First-principles data

AlB₄P₃As₂ [R3m, No. 160] (at 1.5 GPa) was studied in PET-OMAD-S (machine-learned potential), where its lowest Γ-point phonon frequency excluding acoustic modes (imaginary reported as negative) equals 81.38 cm⁻¹.

Pb₃Sn₃Se₂Te₄ [C2/m, No. 12] (+1.5% biaxial strain in the (010) plane) was studied in SevenNet-0 (machine-learned potential), where its lowest Γ-point phonon frequency excluding acoustic modes (imaginary reported as negative) equals -35.64 cm⁻¹.

Within HSE06, Ti₂NiSi [P4/mmm, No. 123] is found to have a lowest Γ-point phonon frequency excluding acoustic modes (imaginary reported as negative) of 153.6 cm⁻¹.

Within PBEsol, ordered GaAs₀.₅Sb₀.₅ [P3m1, No. 156] (+1.2% uniaxial strain along [11-20]) is found to have a lowest Γ-point phonon frequency excluding acoustic modes (imaginary reported as negative) of 36.22 cm⁻¹.

Within r²SCAN, Nb2PdSi2 [Immm] is found to have a lowest Γ-point phonon frequency excluding acoustic modes (imaginary reported as negative) of 107.1 cm⁻¹.

ordered Ga₀.₂₅Al₀.₇₅N [R3m, No. 160] (at 4 GPa) was studied in r²SCAN, where its lowest Γ-point phonon frequency excluding acoustic modes (imaginary reported as negative) equals 131.4 cm⁻¹, its directionally averaged lattice thermal conductivity κ_L at 300 K equals 148.4 W m⁻¹ K⁻¹, its phonon thermal conductivity perpendicular to the c-axis at 300 K equals 188.5 W m⁻¹ K⁻¹ and its directionally averaged lattice thermal conductivity at 300 K without isotope scattering equals 155.8 W m⁻¹ K⁻¹.

SnO [Pmn2₁, No. 31] (+1.2% shear strain between [100] and [001]) was studied in rVV10, where its lowest Γ-point phonon frequency excluding acoustic modes (imaginary reported as negative) equals 93.46 cm⁻¹.

Within PBEsol, Ca₂HgF₆ [Immm, No. 71] is found to have a lowest Γ-point phonon frequency excluding acoustic modes (imaginary reported as negative) of 94.16 cm⁻¹, an average high-frequency dielectric constant of 2.728 and a static refractive index n(0) averaged over directions of 1.652.